Relaxed structures from a DFT study of these cases:
- SiCl4 adsorbed on Si0.5Ge0.5(100)-(2×1), with one Cl on each dimer atom
- the reaction SiCl4 → SiCl3* + Cl* (opening one of the surface's Si-Ge bonds) on Si0.5Ge0.5(100)-(2×1), with one Cl on each dimer atom

They can include metastable forms and reference structures, such as a clean host or a free molecule. Learned potentials proposed many of the starting structures, and made any amorphous part.

A slab (Cl12Ge28H16Si29), relaxed in r2SCAN+rVV10 with the first 32 atoms held:
85
Lattice="11.0667 0 0 0 11.0667 0 0 0 30" pbc="T T F"
H 3.596 0.844 6.008
H 9.13 0.837 6.006
H 4.704 1.918 6.013
H 10.255 1.961 6.027
H 0.814 3.578 6.035
H 6.37 3.603 6.013
H 1.926 4.693 6.019
H 7.489 4.716 6.039
H 9.122 6.337 6.039
H 3.593 6.368 6
H 4.722 7.494 6.027
H 10.248 7.492 6.04
H 0.82 9.111 6.042
H 6.348 9.117 6.04
H 1.931 10.231 6.012
H 7.464 10.232 6.009
Ge 2.767 0 6.954
Ge 8.3 0 6.954
Si 0 2.767 6.954
Ge 5.533 2.767 6.954
Ge 2.767 5.533 6.954
Si 8.3 5.533 6.954
Si 0 8.3 6.954
Si 5.533 8.3 6.954
Si 1.383 1.383 8.337
Ge 6.917 1.383 8.337
Si 4.15 4.15 8.337
Ge 9.683 4.15 8.337
Si 1.383 6.917 8.337
Si 6.917 6.917 8.337
Ge 4.15 9.683 8.337
Ge 9.683 9.683 8.337
Si 2.726 2.804 9.669
Si 0.048 5.513 9.697
Ge 5.536 5.533 9.717
Ge 2.753 8.28 9.734
Si 8.258 8.302 9.682
Si 5.545 11.049 9.71
Ge 0.001 0.044 9.757
Ge 8.331 2.742 9.779
Ge 4.114 1.383 10.991
Ge 9.66 6.897 10.985
Si 1.366 4.125 11.121
Si 6.935 4.161 11.06
Si 1.402 9.703 11.057
Si 9.714 1.401 11.215
Ge 4.163 6.923 11.208
Ge 6.904 9.665 11.156
Ge 5.538 2.774 12.373
Si 8.279 5.538 12.369
Ge 11.056 8.322 12.359
Si 2.769 11.055 12.379
Si 0.034 2.765 12.566
Ge 2.729 5.491 12.59
Si 5.536 8.307 12.629
Ge 8.336 11.062 12.613
Si 1.432 1.296 13.828
Si 6.969 6.844 13.839
Ge 6.834 1.415 13.932
Ge 4.219 4.101 13.938
Ge 9.652 4.23 13.858
Ge 1.294 6.965 13.914
Si 9.775 9.628 13.886
Si 4.103 9.767 13.851
Si 5.014 0.446 15.132
Ge 3.269 2.183 15.114
Ge 7.762 3.328 15.133
Si 6.04 5.098 15.125
Si 10.55 6.035 15.143
Ge 8.812 7.781 15.074
Ge 2.245 8.877 15.094
Si 0.478 10.605 15.08
Cl 11.041 0.052 16.997
Cl 5.572 5.634 17.045
Cl 2.716 2.682 17.144
Cl 11.033 5.515 17.058
Cl 2.745 8.388 17.143
Cl 8.204 8.372 17.064
Cl 5.489 11.007 17.056
Cl 8.278 2.861 17.181
Cl 10.934 8.148 19.659
Cl 8.561 5.838 19.81
Si 9.277 7.536 20.645
Cl 7.864 8.982 20.555
Cl 9.746 7.182 22.58

A slab (Cl12Ge28H16Si29), relaxed in r2SCAN+rVV10 with the first 32 atoms held:
85
Lattice="11.0667 0 0 0 11.0667 0 0 0 30" pbc="T T F"
H 3.596 0.844 6.008
H 9.13 0.837 6.006
H 4.704 1.918 6.013
H 10.255 1.961 6.027
H 0.814 3.578 6.035
H 6.37 3.603 6.013
H 1.926 4.693 6.019
H 7.489 4.716 6.039
H 9.122 6.337 6.039
H 3.593 6.368 6
H 4.722 7.494 6.027
H 10.248 7.492 6.04
H 0.82 9.111 6.042
H 6.348 9.117 6.04
H 1.931 10.231 6.012
H 7.464 10.232 6.009
Ge 2.767 0 6.954
Ge 8.3 0 6.954
Si 0 2.767 6.954
Ge 5.533 2.767 6.954
Ge 2.767 5.533 6.954
Si 8.3 5.533 6.954
Si 0 8.3 6.954
Si 5.533 8.3 6.954
Si 1.383 1.383 8.337
Ge 6.917 1.383 8.337
Si 4.15 4.15 8.337
Ge 9.683 4.15 8.337
Si 1.383 6.917 8.337
Si 6.917 6.917 8.337
Ge 4.15 9.683 8.337
Ge 9.683 9.683 8.337
Si 2.725 2.805 9.667
Si 0.047 5.513 9.696
Ge 5.536 5.533 9.717
Ge 2.753 8.28 9.736
Si 8.259 8.301 9.681
Si 5.546 11.048 9.709
Ge 0.002 0.043 9.757
Ge 8.331 2.744 9.78
Ge 4.114 1.383 10.985
Ge 9.66 6.898 10.985
Si 1.366 4.126 11.119
Si 6.937 4.165 11.062
Si 1.401 9.701 11.061
Si 9.715 1.4 11.215
Ge 4.164 6.923 11.21
Ge 6.905 9.665 11.155
Ge 5.535 2.774 12.366
Si 8.28 5.543 12.374
Ge 11.054 8.319 12.365
Si 2.771 11.057 12.375
Si 0.035 2.766 12.564
Ge 2.727 5.491 12.589
Si 5.539 8.308 12.63
Ge 8.338 11.059 12.611
Si 1.435 1.296 13.823
Si 6.97 6.849 13.849
Si 4.106 9.769 13.848
Ge 6.832 1.414 13.922
Ge 4.216 4.097 13.933
Ge 9.655 4.23 13.859
Ge 1.294 6.961 13.92
Si 9.773 9.626 13.892
Si 5.017 0.446 15.131
Ge 3.269 2.181 15.114
Ge 7.758 3.328 15.119
Si 6.036 5.095 15.12
Ge 8.815 7.78 15.092
Ge 2.25 8.877 15.09
Si 0.483 10.605 15.073
Si 10.549 6.033 15.151
Cl 11.051 0.064 16.986
Cl 5.559 5.618 17.04
Cl 2.715 2.681 17.145
Cl 11.005 5.523 17.078
Cl 8.264 8.324 17.114
Cl 2.757 8.397 17.137
Cl 5.512 11.009 17.051
Cl 8.259 2.856 17.166
Cl 8.606 0.145 19.674
Cl 10.981 2.448 19.673
Si 9.389 1.714 20.685
Cl 7.989 3.16 20.875
Cl 9.985 1.1 22.516

A slab (Cl12Ge28H16Si29), relaxed in r2SCAN+rVV10 with the first 32 atoms held:
85
Lattice="11.0667 0 0 0 11.0667 0 0 0 30" pbc="T T F"
H 3.596 0.844 6.008
H 9.13 0.837 6.006
H 4.704 1.918 6.013
H 10.255 1.961 6.027
H 0.814 3.578 6.035
H 6.37 3.603 6.013
H 1.926 4.693 6.019
H 7.489 4.716 6.039
H 9.122 6.337 6.039
H 3.593 6.368 6
H 4.722 7.494 6.027
H 10.248 7.492 6.04
H 0.82 9.111 6.042
H 6.348 9.117 6.04
H 1.931 10.231 6.012
H 7.464 10.232 6.009
Ge 2.767 0 6.954
Ge 8.3 0 6.954
Si 0 2.767 6.954
Ge 5.533 2.767 6.954
Ge 2.767 5.533 6.954
Si 8.3 5.533 6.954
Si 0 8.3 6.954
Si 5.533 8.3 6.954
Si 1.383 1.383 8.337
Ge 6.917 1.383 8.337
Si 4.15 4.15 8.337
Ge 9.683 4.15 8.337
Si 1.383 6.917 8.337
Si 6.917 6.917 8.337
Ge 4.15 9.683 8.337
Ge 9.683 9.683 8.337
Si 2.725 2.805 9.668
Si 0.047 5.514 9.697
Ge 5.536 5.533 9.718
Ge 2.753 8.28 9.735
Si 8.258 8.301 9.682
Si 5.546 11.048 9.709
Ge 0.002 0.044 9.757
Ge 8.331 2.743 9.778
Ge 4.115 1.382 10.986
Ge 9.66 6.896 10.987
Si 1.366 4.127 11.121
Si 6.937 4.161 11.06
Si 1.401 9.701 11.06
Si 9.715 1.402 11.215
Ge 4.161 6.923 11.208
Ge 6.903 9.665 11.156
Ge 5.537 2.774 12.368
Si 8.281 5.536 12.372
Ge 11.055 8.32 12.365
Si 2.772 11.055 12.375
Si 0.034 2.768 12.565
Ge 2.727 5.493 12.592
Si 5.534 8.307 12.628
Ge 8.335 11.063 12.61
Si 1.437 1.298 13.818
Si 6.967 6.843 13.837
Ge 6.832 1.415 13.927
Ge 4.219 4.099 13.933
Ge 9.654 4.229 13.866
Ge 1.294 6.965 13.923
Si 9.772 9.631 13.888
Si 4.103 9.768 13.852
Si 5.016 0.446 15.132
Ge 3.269 2.182 15.112
Ge 7.76 3.325 15.133
Si 6.038 5.096 15.123
Ge 8.807 7.782 15.072
Ge 2.243 8.884 15.096
Si 0.478 10.615 15.07
Si 10.543 6.042 15.151
Cl 11.035 0.093 16.975
Cl 5.552 5.629 17.039
Cl 2.711 2.69 17.138
Cl 10.991 5.563 17.088
Cl 8.202 8.318 17.078
Cl 2.74 8.41 17.149
Cl 5.506 11.006 17.052
Cl 8.271 2.84 17.179
Cl 8.552 10.988 19.609
Cl 10.917 8.67 19.7
Si 9.263 9.382 20.618
Cl 7.841 7.944 20.671
Cl 9.73 9.936 22.506

A slab (Cl12Ge28H16Si29), relaxed in r2SCAN+rVV10 with the first 32 atoms held:
85
Lattice="11.0667 0 0 0 11.0667 0 0 0 30" pbc="T T F"
H 3.596 0.844 6.008
H 9.13 0.837 6.006
H 4.704 1.918 6.013
H 10.255 1.961 6.027
H 0.814 3.578 6.035
H 6.37 3.603 6.013
H 1.926 4.693 6.019
H 7.489 4.716 6.039
H 9.122 6.337 6.039
H 3.593 6.368 6
H 4.722 7.494 6.027
H 10.248 7.492 6.04
H 0.82 9.111 6.042
H 6.348 9.117 6.04
H 1.931 10.231 6.012
H 7.464 10.232 6.009
Ge 2.767 0 6.954
Ge 8.3 0 6.954
Si 0 2.767 6.954
Ge 5.533 2.767 6.954
Ge 2.767 5.533 6.954
Si 8.3 5.533 6.954
Si 0 8.3 6.954
Si 5.533 8.3 6.954
Si 1.383 1.383 8.337
Ge 6.917 1.383 8.337
Si 4.15 4.15 8.337
Ge 9.683 4.15 8.337
Si 1.383 6.917 8.337
Si 6.917 6.917 8.337
Ge 4.15 9.683 8.337
Ge 9.683 9.683 8.337
Si 2.725 2.805 9.667
Si 0.047 5.513 9.696
Ge 5.537 5.532 9.718
Ge 2.754 8.28 9.735
Si 8.258 8.301 9.682
Si 5.547 11.047 9.709
Ge 0.001 0.044 9.757
Ge 8.33 2.744 9.78
Ge 4.117 1.384 10.985
Ge 9.658 6.895 10.985
Si 1.366 4.126 11.12
Si 6.937 4.163 11.065
Si 1.4 9.701 11.057
Si 9.713 1.401 11.216
Ge 4.164 6.922 11.209
Ge 6.903 9.664 11.157
Ge 5.537 2.774 12.372
Si 8.281 5.541 12.378
Ge 11.053 8.319 12.359
Si 2.772 11.057 12.369
Si 0.034 2.768 12.564
Ge 2.729 5.491 12.589
Si 5.538 8.306 12.631
Ge 8.335 11.061 12.612
Si 1.437 1.297 13.814
Si 4.102 9.769 13.844
Ge 6.833 1.414 13.932
Ge 4.218 4.1 13.937
Ge 9.655 4.229 13.867
Si 6.969 6.846 13.851
Ge 1.293 6.965 13.913
Si 9.772 9.626 13.885
Si 5.01 0.445 15.129
Ge 3.266 2.182 15.112
Ge 7.761 3.326 15.136
Si 6.037 5.096 15.13
Si 10.551 6.04 15.15
Ge 8.815 7.782 15.088
Ge 2.247 8.879 15.088
Si 0.479 10.61 15.062
Cl 11.012 0.111 16.956
Cl 5.554 5.627 17.047
Cl 2.706 2.676 17.141
Cl 11.016 5.554 17.081
Cl 8.268 8.33 17.108
Cl 2.768 8.373 17.123
Cl 5.481 11 17.054
Cl 8.275 2.844 17.18
Cl 0.053 8.632 19.738
Cl 2.425 10.942 19.81
Cl 10.35 0.711 20.388
Si 0.682 10.333 20.633
Cl 0.953 9.993 22.607

A slab (Cl12Ge28H16Si29), relaxed in r2SCAN+rVV10 with the first 32 atoms held:
85
Lattice="11.0667 0 0 0 11.0667 0 0 0 30" pbc="T T F"
H 3.596 0.844 6.008
H 9.13 0.837 6.006
H 4.704 1.918 6.013
H 10.255 1.961 6.027
H 0.814 3.578 6.035
H 6.37 3.603 6.013
H 1.926 4.693 6.019
H 7.489 4.716 6.039
H 9.122 6.337 6.039
H 3.593 6.368 6
H 4.722 7.494 6.027
H 10.248 7.492 6.04
H 0.82 9.111 6.042
H 6.348 9.117 6.04
H 1.931 10.231 6.012
H 7.464 10.232 6.009
Ge 2.767 0 6.954
Ge 8.3 0 6.954
Si 0 2.767 6.954
Ge 5.533 2.767 6.954
Ge 2.767 5.533 6.954
Si 8.3 5.533 6.954
Si 0 8.3 6.954
Si 5.533 8.3 6.954
Si 1.383 1.383 8.337
Ge 6.917 1.383 8.337
Si 4.15 4.15 8.337
Ge 9.683 4.15 8.337
Si 1.383 6.917 8.337
Si 6.917 6.917 8.337
Ge 4.15 9.683 8.337
Ge 9.683 9.683 8.337
Si 2.725 2.804 9.668
Si 0.047 5.514 9.696
Ge 5.537 5.533 9.718
Ge 2.753 8.28 9.735
Si 8.258 8.302 9.682
Si 5.546 11.048 9.709
Ge 0.001 0.043 9.758
Ge 8.331 2.743 9.779
Ge 4.114 1.381 10.987
Ge 9.662 6.898 10.985
Si 1.364 4.126 11.119
Si 6.938 4.163 11.061
Si 1.4 9.7 11.059
Si 9.713 1.4 11.216
Ge 4.163 6.924 11.208
Ge 6.904 9.667 11.156
Ge 5.538 2.773 12.367
Si 8.285 5.54 12.371
Ge 11.053 8.321 12.366
Si 2.77 11.053 12.375
Si 0.032 2.766 12.564
Ge 2.726 5.493 12.587
Si 5.537 8.31 12.628
Ge 8.336 11.061 12.616
Si 1.431 1.293 13.818
Si 6.973 6.848 13.836
Ge 6.832 1.417 13.93
Ge 4.215 4.099 13.926
Ge 9.653 4.228 13.865
Ge 1.295 6.964 13.918
Si 9.772 9.627 13.896
Si 4.104 9.768 13.851
Si 5.01 0.451 15.131
Ge 3.262 2.184 15.103
Ge 7.755 3.331 15.133
Si 6.034 5.101 15.107
Si 10.551 6.036 15.15
Ge 8.812 7.777 15.089
Ge 2.248 8.878 15.096
Si 0.48 10.607 15.079
Cl 11.045 0.072 16.992
Cl 5.55 5.673 17.01
Cl 2.689 2.697 17.122
Cl 11.019 5.538 17.078
Cl 8.25 8.316 17.108
Cl 2.753 8.383 17.14
Cl 5.483 11.02 17.059
Cl 8.253 2.866 17.185
Cl 2.9 5.398 19.589
Cl 5.27 3.091 19.779
Si 4.528 4.773 20.618
Cl 5.937 6.225 20.576
Cl 4.006 4.396 22.534

A slab (Cl12Ge28H16Si29), relaxed in r2SCAN+rVV10 with the first 32 atoms held:
85
Lattice="11.0667 0 0 0 11.0667 0 0 0 30" pbc="T T F"
H 3.596 0.844 6.008
H 9.13 0.837 6.006
H 4.704 1.918 6.013
H 10.255 1.961 6.027
H 0.814 3.578 6.035
H 6.37 3.603 6.013
H 1.926 4.693 6.019
H 7.489 4.716 6.039
H 9.122 6.337 6.039
H 3.593 6.368 6
H 4.722 7.494 6.027
H 10.248 7.492 6.04
H 0.82 9.111 6.042
H 6.348 9.117 6.04
H 1.931 10.231 6.012
H 7.464 10.232 6.009
Ge 2.767 0 6.954
Ge 8.3 0 6.954
Si 0 2.767 6.954
Ge 5.533 2.767 6.954
Ge 2.767 5.533 6.954
Si 8.3 5.533 6.954
Si 0 8.3 6.954
Si 5.533 8.3 6.954
Si 1.383 1.383 8.337
Ge 6.917 1.383 8.337
Si 4.15 4.15 8.337
Ge 9.683 4.15 8.337
Si 1.383 6.917 8.337
Si 6.917 6.917 8.337
Ge 4.15 9.683 8.337
Ge 9.683 9.683 8.337
Si 2.725 2.805 9.668
Si 0.047 5.513 9.696
Ge 5.536 5.533 9.718
Ge 2.753 8.28 9.735
Si 8.258 8.301 9.682
Si 5.547 11.047 9.708
Ge 0.002 0.043 9.757
Ge 8.33 2.744 9.78
Ge 4.116 1.383 10.985
Ge 9.66 6.895 10.986
Si 1.366 4.127 11.12
Si 6.936 4.163 11.063
Si 1.401 9.701 11.059
Si 9.714 1.401 11.215
Ge 4.163 6.922 11.21
Ge 6.903 9.664 11.156
Ge 5.536 2.774 12.37
Si 8.28 5.539 12.375
Ge 11.055 8.318 12.362
Si 2.773 11.056 12.371
Si 0.034 2.769 12.563
Ge 2.728 5.492 12.593
Si 5.537 8.306 12.63
Ge 8.335 11.061 12.61
Si 1.437 1.298 13.814
Si 6.969 6.845 13.847
Si 4.103 9.768 13.847
Ge 6.833 1.415 13.927
Ge 4.218 4.097 13.937
Ge 9.654 4.229 13.864
Ge 1.295 6.965 13.922
Si 9.77 9.626 13.884
Si 5.016 0.444 15.129
Ge 3.268 2.178 15.114
Ge 7.762 3.323 15.135
Si 6.038 5.094 15.126
Si 10.547 6.039 15.15
Ge 8.81 7.783 15.087
Ge 2.245 8.885 15.094
Si 0.477 10.612 15.059
Cl 11.022 0.104 16.957
Cl 5.553 5.628 17.041
Cl 2.709 2.669 17.145
Cl 11.011 5.535 17.078
Cl 8.245 8.34 17.097
Cl 2.749 8.42 17.145
Cl 5.502 11.002 17.05
Cl 8.274 2.835 17.178
Cl 10.977 8.26 19.632
Cl 9.05 10.927 19.943
Cl 1.255 0.127 20.339
Si 10.715 9.998 20.628
Cl 10.503 9.62 22.603
